CrSi2 (I4/mmm, #139) by HSE06 hybrid DFT => theoretical band gap 0.0 eV [experiment: CrSi2 (P6222): band gap = 0.34 eV (300 K, bulk sample)]
NiCrO(PO4) (Pnma) by r2SCAN meta-GGA => density 4.38 g/cm³, energy above competing phases -10 meV/atom, cohesive energy 5.36 eV/atom